Task: estimate the r2SCAN+rVV10 result for Pd2SnTe3 (space group P-3m1).
Answer: shortest Pd–Te bond length 2.67 Å and shortest Pd–Sn bond length 2.79 Å

Q: What does r2SCAN give for TaRh3Zn2 (space group #65)?
A: The electric field gradient Vzz at Ta is 4.75 ×10²¹ V/m², the asymmetry parameter η of the Ta EFG tensor is 0.33, the modulus of the tantalum nuclear quadrupole coupling e²Qq/h is 364 MHz and the highest ν_NQR(Ta) is 77.2 MHz.

Task: estimate the r2SCAN+rVV10 result for C6H10INO2 (space group #2).
Answer: C 2p orbital occupancy per atom 2.7, carbon 2p band centre (filled states only, valence band top at zero) -4.73 eV, H 1s orbital occupancy per atom 0.7, hydrogen 1s band centre (filled states only, valence band top at zero) -4.95 eV, O 2p orbital occupancy per atom 4.5 and oxygen 2p band centre (filled states only, valence band top at zero) -3.41 eV

Q: What does r2SCAN+rVV10 give for AgCd3Br8 (space group C2/m)?
A: The magnetic moment is 0.00 μB per atom.